Calculated properties

- H-terminated Ge(100)-(2×1), one H per dimer atom, after substituting Br for 4.7 H per nm², removal of one surface atom as GeBr4(g), surface area of 1.28 nm² per cell: rev-vdW-DF2//r2SCAN+rVV10 (remark: not checked against measurements; an upper bound) removal energy (at the easiest site found, with any ligands taken from the surface) 4.15 eV
- adatom–rest-atom Si(111)(2×2) dosed from the pristine state to 5.9 adsorbed HCl per nm², removal of one surface atom as SiCl3(g), surface area of 1.53 nm² per cell: rev-vdW-DF2//r2SCAN+rVV10 (remark: not checked against measurements; a rebuilt layer, which a real surface needn't reach; an upper bound) removal energy (at the easiest site found, with any ligands taken from the surface) 3.13 eV